transition-state theory on optB88-vdW//r2SCAN+rVV10 (no better than guessing on published processes) predicts that the initial uptake of tricarbonyl(2,3-dimethylbutadiene)ruthenium after the inhibitor ethanol (100 Pa; a full layer wherever it stays) on bare TiN(100) versus amorphous Si3N4 with 4.3 NH2 and 4.3 NH per nm² (precursor at 10 Pa) (remark: r2SCAN+rVV10 missed its lab check on sticking probabilities; first steps on ideal surfaces, not a film's selectivity; one patch of a glass that a learned potential made; the limits are for a further step that takes 1 s or no time; the slab has a lower form; this approach missed its lab check on selectivity; uptake on Si3N4 is rough; uptake on TiN(100) is rough) has a lower bound on log10 of the TiN(100):Si3N4 uptake-rate ratio at 150 °C of -15.3, a lower bound on log10 of the TiN(100):Si3N4 uptake-rate ratio at 250 °C of -15.4, a lower bound on log10 of the TiN(100):Si3N4 uptake-rate ratio at 350 °C of -15.5, an upper bound on log10(r_TiN(100)/r_Si3N4) at 150 °C of -9.6, an upper bound on log10(r_TiN(100)/r_Si3N4) at 250 °C of -8.2 and an upper bound on log10(r_TiN(100)/r_Si3N4) at 350 °C of -7.3.